{"compound": "bond-breaking step HCOOH* → HCOO* + hydrogen adatom on iridium (211) with a preadsorbed CH2CHCH2 density of 1.8 nm⁻²", "system": "periodic surface cell of 1.09 square nanometres", "method": "r²SCAN+rVV10//rev-vdW-DF2", "remark": "not checked against measurements", "ΔEr (each adsorbed species calculated separately) [eV]": -1.27}
{"compound": "step Zr(CH3)2* + H* -> Zr(CH3)* + CH4* over Al-terminated D0₂₃ ZrAl3(110)", "method": "RPBE//rev-vdW-DF2", "remark": "this method puts whole depositions too far uphill", "ΔEr (each adsorbed species calculated separately) [eV]": -0.10}
{"compound": "CHC(ads) → C2(ads) + H(ads) on RuAl(110) with mixed Al/Ru termination", "method": "rev-vdW-DF2", "remark": "not checked against measurements", "ΔEr (each adsorbed species calculated separately) [eV]": 0.30}
{"compound": "CH3CH2CHC* → CH3CHCHC* + H* step on the (001) face of Al/Cu-terminated η2-CuAl, indexed with b < c < a", "method": "rev-vdW-DF2", "remark": "not checked against measurements", "ΔEr (each adsorbed species calculated separately) [eV]": 0.19}
{"compound": "decomposition of surface-bound Al(C2H5)3Cl to surface-bound Al(C2H5)2Cl and C2H5 on aluminum-terminated NiAl(100)", "method": "RPBE//rev-vdW-DF2", "remark": "this method puts whole depositions too far uphill", "ΔEr (each adsorbed species calculated separately) [eV]": -0.85}
{"compound": "Mo(PF3)2(ads) → Mo(PF3)(ads) + PF3(ads) on Mo/Si-terminated t-MoSi2(110)", "method": "RPBE//rev-vdW-DF2", "remark": "this method puts whole depositions too far uphill; a ligand is bound by another atom than usual", "ΔEr (each adsorbed species calculated separately) [eV]": -0.21}
{"compound": "CH2C(CH)N* → CH2CCH* + N* on θ-CuAl2(101) (Al/Cu-terminated)", "method": "RPBE//rev-vdW-DF2", "remark": "not checked against measurements; the surface itself rearranges", "ΔEr (each adsorbed species calculated separately) [eV]": -0.10}
{"compound": "reaction CH3CH2I* → C2H5* + I* on Rh(111) precovered with 1.3 hfac per nm²", "system": "1.57 nm² cell, hfac: hexafluoroacetylacetonate", "method": "rev-vdW-DF2", "remark": "not checked against measurements", "ΔEr (each adsorbed species calculated separately) [eV]": -1.21}